When cubic NbMnIrGa (F4̄3m) is calculated with DFT-r2SCAN, the L* is 77, the a* is -4, the CIELAB b* is 4 and the chroma (C*ab) is 6.